DFT results

* AlCa2Ni4Si3 (No. 115), H_i× center, 30-atom cell, μi = μi(pure element): SevenNet-0 (machine-learned potential) formation energy -0.2 eV
* NbS8Zr3 (No. 166), 2D slab, 2 monolayers: rev-vdW-DF2 density of states within about 0.2 eV of the Fermi level 0.384 states/eV per atom
* As4CuGe3 (No. 31): PET-OMat-S (machine-learned potential) formation energy 0.0 eV/atom
* Cd3Ga2GeO8 (No. 8), Vac_Cd× center (site 2 of 3), 28-atom supercell: r2SCAN+D3(BJ)-ATM calculated widest gap near the Fermi level 0.990 eV, calculated gap between filled and empty levels 0.088 eV
* TiNi2 (P63/mmc), (10-10) surface, 12.2 Å film: HSE03 work function 4.1 eV
* (100)-oriented Mo5Nb2Ta surface (No. 139), 11.2 Å slab: DFT (LDA) work function 4.4 eV
* ordered BaIn2.5Al1.5 (No. 115): hybrid DFT (HSE06) density of states within about 0.4 eV of the Fermi level 0.232 states/eV per atom
* CuPt3 (No. 166): DFT (r2SCAN) density of states within about 0.2 eV of the Fermi level 1.131 states/eV per atom, mean Fermi velocity 4.268 10⁵ m/s
* CsH4PdRb (No. 119): DFT (r2SCAN) mean electron effective mass 0.66 m_e
* CuIn4 (No. 125): MACE-MPA-0 (machine-learned potential) shear modulus (Hill average) 6.57 GPa, Young's modulus (Hill average) 18.73 GPa, Poisson's ratio (Hill average) 0.425, longitudinal speed of sound in a polycrystal 2.636 km/s, transverse speed of sound in a polycrystal 0.951 km/s, elastic Debye temperature 111.6 K
* SnPt3S4Se4 (Cm), neutral S-on-Pt antisite (next to 3 S and 3 Se), 36-atom cell: HSE06+D3(BJ) calculated widest gap near the Fermi level 0.785 eV, calculated gap between filled and empty levels 0.785 eV
* (010)-oriented AgPd3Te surface (No. 11), 9.4 Å slab: DFT (PBEsol) surface energy 0.9 J/m2